B2 AlCo(110) surface, 6.0 Å film by PBEsol → mean nearest-neighbor separation 2.414 Å, extent of the slab's atomic coordinates along the surface normal 4.157 Å, shortest interatomic distance 2.380 Å